Simulation summary

Crystal & System & Functional & Remark & NQCC C_Q for ¹⁷O [MHz] \\
\hline
amorphous phase of InGaZnO$_4$ (3 K/ps quench) & O atom (bonded to 1 In and 3 Zn; 2.09 Å from the defect) at interstitial H (charge -1; as a hydroxyl; nearest metals Zn at 2.5 Å, In at 2.5 Å, Zn at 2.5 Å, In at 2.6 Å and Zn at 2.6 Å) & HSE06 on r2SCAN geometries & such values missed their lab check; a learned potential made the glass; it may ionize in a larger cell; metals trap two of the electrons, and in HSE06 such forms are almost never as stable as charge +1; includes a lasting rearrangement of the glass & 2.38 \\